| Formula | Symmetry | System | Functional | Average volume per atom [Å3/atom] |
|---|---|---|---|---|
| Nb0.5Ta0.5B2 | P6/mmm | random solid solution | r²SCAN | 9.2 |
| NiPt0.25Fe0.75 | P4/mmm | random solid solution | r²SCAN | 11.7 |
| Pb0.633Cr0.367Te | Fm-3m | random solid solution | r2SCAN+rVV10 | 30.1 |
| rhombohedral Li15Ta16O48 | R3 | - | r²SCAN | 10.7 |